First-principles data

AlNa2GeO3N (Pmn21) by DFT-HSE06 -> theoretical smallest direct gap 2.81 eV, crystallographic density Dx 3.38 g/cm3, energy above the convex hull of competing phases 214 meV per atom
RhMgGe (P4/nmm) by DFT-r2SCAN -> average volume per atom 16.9 Å³ per atom
In2Ni3SbO8 (R-3m) by DFT-r2SCAN (remark: the magnetic order is undecided) -> net spin moment 0.41 Bohr magnetons per atom
Mg2Ni3O5 (P21/m) by r2SCAN+U -> net spin moment 0.00 Bohr magnetons per atom
VO (C2/m) by r2SCAN+U -> ΔEf -2.10 eV per atom; vs expt.: VO (face-centred cubic, Fm-3m): formation enthalpy -431.8 kJ/mol, or -2.238 eV/atom (298 K)
cubic OsKO3 by DFT-r2SCAN -> modulus of rigidity (G) 119 GPa, Young modulus 301 GPa
Nb2GeSi2As (P4mm), spin-orbit: if heavy by phonons alone in r2SCAN, at 300 K -> resistivity due to phonon scattering at room temperature, calculated with the r2SCAN functional and any correction for spin-orbit interaction 23.74 μΩ·cm, electron λ_mfp (300 K, r2SCAN, any SOC correction applied) 10.2 nm
InNaO2 (R-3m) by DFT-r2SCAN -> ΔEf -1.88 eV per atom
Au2Ba(11-22) (P6/mmm) by DFT-r2SCAN -> surface energy per unit area 0.56 J m-2
RuFePb2O6(01-12) (R3) by DFT-r2SCAN (remark: may be polar) -> surface energy per unit area 0.84 J m-2
Cs4BeBiSb (R3m), temperature: 300 by Boltzmann equation in r2SCAN+rVV10 -> r²SCAN+rVV10 κl,avg at room temperature 0.47 W m-1 K-1, smallest principal value of the lattice thermal conductivity tensor at room temperature from the Boltzmann transport equation with r²SCAN 0.47 W m-1 K-1, κph anisotropy ratio (max/min, 300 K, r2SCAN-BTE) 1.01, mean ratio of phonon line width to phonon frequency at room temperature (DFT-BTE, r2SCAN) 4.36 %, fraction of the phonon thermal conductivity carried by interband tunneling at room temperature (r2SCAN BTE) 14.52 %
Co7ZnB4 (Pmm2) by DFT-r2SCAN -> crystallographic density Dx 8.00 g/cm3, energy above the convex hull of competing phases 87 meV per atom, E_coh per atom 5.06 eV per atom, N(EF) 0.46 per eV per atom